First-principles data

| Crystal | Symmetry | System | observed | Method | Result |
|---|---|---|---|---|---|
| Ru₅Pt₃ | C2/m | - | - | GGA-PBEsol | density of states within about 0.2 eV of the Fermi level 1.140 states/eV per atom |
| L12-ordered CoPt₃ | - | +1.5% [110] uniaxial strain, lateral dimensions fixed | unstrained CoPt3 (L1_2 ordered, Pm-3m): ordered moment = 1.64 μB (for Co, bulk, chemically ordered, polarized neutron scattering) | r²SCAN | density of states within about 0.2 eV of the Fermi level 1.391 states/eV per atom; mean Fermi velocity 3.097 10⁵ m/s; spin polarisation near the Fermi level -55.86 %; largest spin moment on one atom 2.272 μB; energy relative to the unstrained cell 6.985 meV/atom; uniaxial stress, positive in tension 7.186 GPa |